Simulation summary

Br₄Cs₃F₄Rb (Amm2) was studied in DFT-r2SCAN, where its elastic Debye temperature equals 148.7 K. Within DFT-PBEsol, CrTiV₄ (C2/m) is found to have an elastic Debye temperature of 298.9 K. HgMg₃Se₃Te (R3m) was studied in DFT-HSE06, where its elastic Debye temperature equals 204.1 K. Ag₅Au₃Ca₂In₄Mg₂ (Cm) was studied in PET-OMat-S (machine-learned potential), where its elastic Debye temperature equals 149.5 K. CdF₄Ni (Cmmm) was studied in DFT-PBEsol, where its elastic Debye temperature equals 321.5 K. Within DFT-PBEsol, BGaNa₂O₄ (I-4) is found to have an elastic Debye temperature of 548.1 K. O₃Sn₂Sr (Cmcm) was studied in MACE-MPA-0 (machine-learned potential), where its elastic Debye temperature equals 265.1 K. Li6NCl3 (P-3m1) was studied in DFT-PBEsol, where its elastic Debye temperature equals 520.3 K. In5AsSb4 (Imm2) was studied in DFT-PBEsol, where its elastic Debye temperature equals 200.7 K. As₅Sc₆Se (C2/m) was studied in DFT-r2SCAN, where its elastic Debye temperature equals 433.3 K. Within DFT-r2SCAN, BiLaSe₄Tl₂ (P2/m) is found to have an elastic Debye temperature of 177.7 K. AsCa₂CdP (Cmc2₁) was studied in DFT-r2SCAN, where its elastic Debye temperature equals 323.7 K. Within rigid-ion Morse (force field), Ge₂O₈SiSn (P2/m) is found to have an elastic Debye temperature of 736.5 K. Within DFT-PBEsol, IrMgP (Pnma) is found to have an elastic Debye temperature of 349.5 K. Within MACE-MPA-0 (machine-learned potential), Mn₂Mo₅Ru₄Ta (I4mm) is found to have an elastic Debye temperature of 321.7 K. CFSr (C2/m) was studied in DFT (LDA), where its elastic Debye temperature equals 324.7 K.